Calculated properties

## α-cristobalite SiO2(101) with 4.9 single silanols per nm², reaction O-H* + RuO4 → O-RuO3(OH)*, 1.63 nm² cell
r²SCAN+rVV10 results
Bader charge on the reacting H atom in the transition state: 0.65 e
Bader charge on the reacting Ru atom in the transition state: 2.44 e

## amorphous TiO2 with 4.1 OH per nm², reaction O-H* + MoO2(acac)2 → O-MoO(OH)(acac)2* (MoO2(acac)2 = bis(acetylacetonato)dioxomolybdenum), 1.46 nm² cell
r²SCAN+rVV10 results
remark: one patch of a glass that a learned potential made
Bader charge on the reacting H atom in the transition state: 0.62 e
Bader charge on the reacting Mo atom in the transition state: 2.79 e

## 4H-SiC(0001), with one H on each top Si atom, reaction Si-H* + SiMe3(NMe2) → Si-NMe2* + SiHMe3 (SiMe3(NMe2) = (dimethylamino)trimethylsilane), 0.98 nm² cell
r²SCAN+rVV10 results
remark: on the hexagonally stacked one of this polytype's two terraces
Bader charge on the reacting H atom in the transition state: -0.63 e
Bader charge on the reacting N atom in the transition state: -1.51 e

## (0001) surface of β-Si3N4 with 6.0 OH and 6.0 NH groups per square nanometre, reaction N-H* + Mo(NMe2)4 → N-Mo(NMe2)3* + HNMe2 (Mo(NMe2)4 = tetrakis(dimethylamido)molybdenum), cell footprint 1.50 nm²
r²SCAN+rVV10 results
remark: an unconfirmed saddle; its electronic state is in doubt; the slab has a lower form
Bader charge on the reacting H atom in the transition state: 0.39 e
Bader charge on the reacting Mo atom in the transition state: 1.83 e

## amorphous HfO2 with 6.7 OH per nm², reaction O-H* + Si(nPr)(OMe)3 → O-Si(nPr)(OMe)2* + MeOH (Si(nPr)(OMe)3 = trimethoxy(propyl)silane), 1.19 nm² cell
r²SCAN+rVV10 results
remark: one patch of a glass that a learned potential made
Bader charge on the reacting H atom in the transition state: 0.64 e
Bader charge on the reacting Si atom in the transition state: 3.22 e

## TiN(111), with a full layer of NH in the places of the next N, reaction N-H* + SiMe3(NMe2) → N-SiMe3* + HNMe2 (first ligand exchange), cell cross-section 0.93 nm² parallel to the surface
r²SCAN+rVV10 results
Bader charge on the reacting H atom in the transition state: 0.48 e
Bader charge on the reacting Si atom in the transition state: 2.91 e

## amorphous Al2O3 with 7.2 OH per 100 Å² of surface, reaction C6H6O3P* + H* → PhPO3H2 at a full inhibitor layer of phenylphosphonic acid (bound by PhPO3H2 + OH* → PC6H6O3* + H2O; 3.6 per nm²), cell footprint 1.11 nm²
r²SCAN+rVV10 results
remark: one patch of a glass that a learned potential made; the saddle may be that of another motion; the slab has a lower form
Bader charge on the reacting H atom in the transition state: 0.68 e

## bare Cu(111), reaction CH3O3S* + H2O → MeSO3H + OH* at a full inhibitor layer of methanesulfonic acid (bound by MeSO3H → CH3SO3* + ½ H2; 5.4 per nm²), 1.48 nm² cell
r²SCAN+rVV10 results
remark: other bonds change too
Bader charge on the reacting H atom in the transition state: 0.65 e